Computed values

Mo3Si4C7 (R3m), at a pressure of 7.5 GPa / vdW-DF-cx / near-Fermi-level density of states (DOS, window half-width ≈ 0.4 eV): 0.354 states/eV per atom
CrMoFe2As4 (Pm) / PBEsol / net magnetic moment μ: 0.51 μ_B/atom
TiW2Al5 (P4/mmm), +0.5% uniaxial strain parallel to [110] / LAK / near-Fermi-level density of states (DOS, window half-width ≈ 0.2 eV): 0.506 states/eV per atom
Be2Zn5S7 (R3m) / HISS / theoretical lowest direct bandgap: 4.349 eV / directional harmonic mean hole mass ⟨1/mh*⟩⁻¹: 0.547 m_0
GeCl2Br2 (C2/c), at 4.5 GPa / HSE06+D3 / theoretical VBM–CBM gap: 4.48 eV
HfPt2P2 (P-3m1) / PET-OMat-S (machine-learned potential) / C11: 226.2 GPa / C12: 184.8 GPa / C13: 99.85 GPa / C33: 209.4 GPa / C44: -25.56 GPa
Zn4Cu3 (I4/mmm), +3% strain along [110], no Poisson relaxation / HSE06 / theoretical VBM–CBM gap: 0.00 eV
Zr2NiGeSi (C2/m) / r2SCAN+rVV10 (remark: doubtful: it includes the strain energy of another functional's geometry) / ΔEf: -0.94 eV/atom